Calculated properties

amorphous multicomponent oxide with In, Ga and Zn cations in a mole ratio of 2:1:2, O atom (bonded to 2 In and 2 Zn at 1.89 to 2.15 Å), defect-free, quenched sample 6 by LAK on r2SCAN geometries (remark: such values missed their lab check; a learned potential made the glass) → quadrupole coupling C_Q of ¹⁷O 2.20 MHz
amorphous oxide of Ga and Zn in the atomic ratio 1:1, O atom (bonded to 3 Ga; 2.85 Å from the defect) at an O vacancy holding one H (charge +1; as H on metal; the missing O was bonded to 2 Ga and 1 Zn; nearest metals Ga at 1.6 Å, Ga at 2.0 Å, Zn at 2.5 Å, Zn at 3.1 Å and Zn at 3.3 Å) by LAK on r2SCAN geometries (remark: such values missed their lab check; a learned potential made the glass) → quadrupole coupling C_Q of ¹⁷O 5.75 MHz